Simulation summary

| Compound | Space group | Case | Method | Remark | Defect formation energy [eV] |
|---|---|---|---|---|---|
| LaRu2Al2B | P4/mmm | neutral B vacancy, 24-atom cell, from the pure elements | DFT (PBEsol) | doubtful: it includes the strain energy of another functional's geometry | 2.1 |
| HfZr<sub>2</sub>TiO<sub>8</sub> | Cmm2 | neutral interstitial hydrogen atom, 24-atom simulation cell, with respect to the elemental phases | DFT (PBE) | doubtful: it includes the strain energy of another functional's geometry | 1.0 |
| Sc<sub>3</sub>InAl<sub>2</sub>N<sub>6</sub> | P3m1 | neutral aluminum-site vacancy (site 2 of 2), 48-atom simulation cell, with respect to the elemental phases | DFT (r2SCAN) | - | 7.5 |
| LaTeCl | Pnma | neutral lanthanum-site vacancy, 24-atom simulation cell, with respect to the elemental phases | revPBE+D3(BJ) | doubtful: it includes the strain energy of another functional's geometry | 7.4 |
| TaMoSe<sub>4</sub> | P-6m2 | neutral selenium-site vacancy (next to 3 Ta), 24-atom simulation cell, with respect to the elemental phases | optB88-vdW | doubtful: it includes the strain energy of another functional's geometry | 2.5 |
| inverse perovskite strontium lithium hydride | Pm-3m | neutral lithium-site vacancy, 40-atom simulation cell, with respect to the elemental phases | DFT (PBEsol) | - | 3.0 |
| Al3GaO6 | Cm | neutral O vacancy (site 2 of 6), 30-atom cell, from the pure elements | DFT (r2SCAN) | doubtful: it includes the strain energy of another functional's geometry | 6.4 |
| AuCu<sub>2</sub>I<sub>3</sub> | P3m1 | neutral copper-site vacancy (site 4 of 4), 36-atom simulation cell, with respect to the elemental phases | DFT-LDA | doubtful: it includes the strain energy of another functional's geometry | -0.3 |